Computed values

compound, space group, method, difference between the direct and fundamental band gaps (HSE06+SOC) [eV], Eg(HSE06) − Eg(HSE06+SOC) [eV]
BeTe, P42/mnm, HSE06 with spin-orbit coupling, 0.27, 0.31